Simulation summary

Within TM, a film, in (001) orientation, of CaPtH₄ (approximately 10 Å thick, indexed in the ordered unit cell, with F on the outermost H sites) is found to have an electron affinity χ of 3.12 eV.